First-principles data

We ran r²SCAN+SOC on a neutral Ca vacancy in CaIr2Ge2 [I4/mmm] (25-atom cell, from the pure elements) (remark: doubtful: it includes the strain energy of another functional's geometry) and found that its formation enthalpy is 3.39 eV.

We ran GW (G₀W₀@r²SCAN) on a Cu-on-Li substitution (CuLi) in ferroelectric LiNbO3 (doped with 7.14% copper) and found that its computed largest E_g near the Fermi energy is 2.965 eV and its computed energy gap between occupied and unoccupied states is 2.965 eV. As measured, undoped LiNbO3 (R3c) has an optical gap of 3.8 eV (optical absorption).

We ran r²SCAN on an In-on-Ga substitution (InGa) in Cu2GaLa2 [P4/mbm, No. 127] (sublattice concentration 1/6) and found that its substitutional energy is -0.27 eV.

We ran GGA-PBEsol on a Nb-on-Pd substitution (NbPd) in GePdTi [P-62m, No. 189] (doped with 16.7% niobium) and found that its density of states within about 0.4 eV of the Fermi energy is 0.604 states/eV per atom.

We ran MACE-MPA-0 (machine-learned potential) on the (11-20) surface of AgCo [P3m1, No. 156] (6.7 Å thick) and found that its surface energy is 1.10 J m-2.

When a (10-11) film of MgPSn (≈8-Å-thick layer, indices in the ordered crystal's lattice basis) is calculated with SCAN+rVV10, the work function φ is 4.27 eV.

We ran N12-SX on the (010) surface of SnSi3 [Imm2] (13.2 Å film, hydrogen-capped) and found that its computed E_g is 1.04 eV.

When Sn substituting for Sb in CoNi2Sb [P4/mmm] (12.5% Sn) is calculated with optB88-vdW, the density of states within about 0.4 eV of the Fermi energy is 0.945 states/eV per atom.

When CdSSe2Zn2 [I-4m2, No. 119] is calculated with r²SCAN, the a-axis length is 4.027 Å and the lattice constant c is 17.37 Å.

When a Br-on-Cl substitution (BrCl) in Cl6K4Mn [Im-3m, No. 229] (sublattice concentration 1/18) is calculated with r²SCAN, the substitutional energy is 0.36 eV.

We ran r²SCAN+SOC on a neutral In interstitial in CuIn [I4/m] (24-atom cell, In-rich) (remark: doubtful: it includes the strain energy of another functional's geometry) and found that its formation enthalpy is 0.73 eV.

We ran optPBE-vdW on the (110) surface of In5PAs4 [I4/mmm] (11.2 Å film) and found that its computed E_g is 0.00 eV.